Calculated properties

crystal	system	method	remark	result
amorphous SiO2 with 4.1 Si-CH3 groups/nm²	Si atom (in Cl3Si; bonded to 3 Cl, and to O of the surface) of reacted SiCl4 (split into Cl3Si (on O) and Cl (on Si)), θ = 0.69 nm⁻²	r²SCAN ΔSCF on r²SCAN+rVV10 geometries	its lab check passed, but had no case like this; one small patch, and a learned potential made the glass; other products may be lower	E_B(Si 2p3/2) (adsorbate-free surface E_vac = 0, calibrated to one experimental line) 108.66 eV; silicon 2p3/2 core-electron binding energy shift (ΔCEBE) from the same level in the substrate 0.57 eV; initial-state Si 2p3/2 chemical shift referenced to the substrate signal 1.03 eV; final-state (screening) contribution to the Si 2p3/2 binding energy shift from the substrate line -0.46 eV
amorphous phase of In-Ga-Zn-O with 1:1:4 cation stoichiometry	O atom (bonded to 4 Zn; 3.38 Å from the defect) at an O vacancy (charge 0; the missing O was bonded to 1 Ga and 2 Zn; nearest metals Ga at 1.5 Å, Zn at 1.7 Å, Zn at 1.7 Å, Zn at 3.4 Å and Zn at 3.4 Å)	LAK on r²SCAN geometries	such values missed their lab check; a learned potential made the glass	¹⁷O quadrupole coupling constant (C_Q) -2.16 MHz
amorphous In-Ga-Zn oxide (In:Ga:Zn = 2:1:1)	O atom (neighbours Zn at 1.97 Å (which has 5 O), In at 2.10 Å (5 O), In at 2.21 Å (5 O), In at 2.48 Å (5 O)), defect-free, quenched sample 4, 1 eV broadening, energy scale calibrated to ZnO's measured peak	r²SCAN with a full core hole	such values missed their lab check; a learned potential made the glass	O K-edge absorption threshold (taken at a cross-section of 0.25 Mb) 531.16 eV; absorption-weighted mean photon energy ⟨E⟩ at the O K edge from 528 to 548 eV 538.56 eV; O K-edge NEXAFS peak position (1st of 4) 532.5 eV; O K-edge photoabsorption peak location (no. 2 of 4) 535.8 eV; photon energy at the 3rd of 4 O K-edge absorption maxima 540.3 eV; location of the 4th of 4 maxima in the O K-edge absorption cross-section 543.2 eV
single Ta atom adsorbed at a close-packed step of Mo(110)	-	DFT (PBEsol)	the same calculation in r2SCAN+rVV10 missed its lab check on metal adatoms	atomic adsorption energy at the ascending step edge, relative to the free atom (negative if bound) -8.618 eV